| crystal | symmetry | functional | result |
|---|---|---|---|
| ZnScCrS4 | Imma | r2SCAN with spin–orbit coupling | m_orb(Cr) for M ∥ b -0.016 Bohr magnetons; μ_orb of Cr (spins ∥ c) -0.019 Bohr magnetons |
| MnNi₁₂Sb₃ | P4/mmm, no. 123 | r2SCAN with spin–orbit coupling | μ_orb of Mn (spins ∥ c) 0.015 Bohr magnetons; Mn orbital magnetic moment (spin quantization axis along a) 0.016 Bohr magnetons |
| V₄AsPN₂ | P-6m2, no. 187 | r2SCAN with spin–orbit coupling | μ_orb of As (spins ∥ c) 0.004 Bohr magnetons; As orbital magnetic moment (spin quantization axis along a) 0.002 Bohr magnetons |
| Ag3CrF6 | R-3c | r2SCAN with spin–orbit coupling | μ_orb of Cr (spins ∥ c) -0.026 Bohr magnetons; Cr orbital magnetic moment (spin quantization axis along a) -0.026 Bohr magnetons |
| La₂CoPdN | P4/mmm, no. 123 | r2SCAN with spin–orbit coupling | μ_orb of La (spins ∥ c) -0.003 Bohr magnetons; μ_orb of N (spins ∥ c) -0.002 Bohr magnetons; La orbital magnetic moment (spin quantization axis along a) -0.001 Bohr magnetons; N orbital magnetic moment (spin quantization axis along a) 0.002 Bohr magnetons |
| KCaMoF₆ | P-31c, no. 163 | r2SCAN with spin–orbit coupling | μ_orb of Mo (spins ∥ c) -0.073 Bohr magnetons; orbital magnetic moment of molybdenum with spins along [1 −1 0] -0.065 Bohr magnetons |
| NiRhIr₆ | P4/mmm, no. 123 | r2SCAN with spin–orbit coupling | μ_orb of Ni (spins ∥ c) 0.017 Bohr magnetons; Ni orbital magnetic moment (spin quantization axis along a) 0.006 Bohr magnetons |
| ThCo₉Si₂ | I4₁/amd, no. 141 | r2SCAN with spin–orbit coupling | μ_orb of Th (spins ∥ c) -0.026 Bohr magnetons; Th orbital magnetic moment (spin quantization axis along a) -0.025 Bohr magnetons |
| Ni₃CoSe₂S₂ | Cmm2, no. 35 | r2SCAN with spin–orbit coupling | m_orb(Co) for M ∥ b 0.056 Bohr magnetons; μ_orb of Co (spins ∥ c) 0.044 Bohr magnetons; μ_orb of S (spins ∥ c) 0.003 Bohr magnetons |
| Mn₆AlSi | P4/mmm, no. 123 | r2SCAN with spin–orbit coupling | Si orbital magnetic moment (spin quantization axis along a) -0.002 Bohr magnetons; m_orb(Si) for M ∥ b 0.001 Bohr magnetons |
| ScCrNbO₆ | P-31c, no. 163 | r2SCAN with spin–orbit coupling | μ_orb of Cr (spins ∥ c) -0.019 Bohr magnetons; orbital magnetic moment of chromium with spins along [1 −1 0] -0.037 Bohr magnetons |
| Ca₂CoC | I-42d, no. 122 | r2SCAN with spin–orbit coupling | Co orbital magnetic moment (spin quantization axis along [0 1 0.20]) 0.045 Bohr magnetons; Co orbital magnetic moment (spin quantization axis along a) 0.045 Bohr magnetons |
| Zr₂Ni₁₅Zn₂ | R-3m, no. 166 | r2SCAN with spin–orbit coupling | Zr orbital magnetic moment (spin quantization axis along a) -0.006 Bohr magnetons |
| orthorhombic MnNiGe | - | r2SCAN with spin–orbit coupling | m_orb(Mn) for M ∥ b 0.013 Bohr magnetons; Mn orbital magnetic moment (spin quantization axis along a) 0.015 Bohr magnetons |
| Mn₂FeRu | I4/mmm, no. 139 | r2SCAN with spin–orbit coupling | Mn orbital magnetic moment (spin quantization axis along a) 0.021 Bohr magnetons; Ru orbital magnetic moment (spin quantization axis along a) 0.023 Bohr magnetons; m_orb(Mn) for M ∥ b 0.017 Bohr magnetons; m_orb(Fe) for M ∥ b 0.042 Bohr magnetons; m_orb(Ru) for M ∥ b 0.010 Bohr magnetons |
| VTe | P4/nmm | r2SCAN with spin–orbit coupling | orbital magnetic moment of vanadium with spins along [1 −1 0] 0.013 Bohr magnetons |